DFT results

Ag3TaI2F6 (space group C2/m) was studied in DFT (r2SCAN), where its electron density of states mass equals 0.49 m_e, its effective density of conduction states at 300 K equals 8.6e+18 per cm³, its distance to the next conduction band equals 0.67 eV, its hole mass equals 1.1 m_e, its hole density of states mass equals 1.5 m_e and its effective density of valence states at 300 K equals 4.8e+19 per cm³.
Within DFT (r2SCAN), PuRb<sub>2</sub>O<sub>3</sub> (space group C2/m) is found to have a magnetisation of 0.41 T.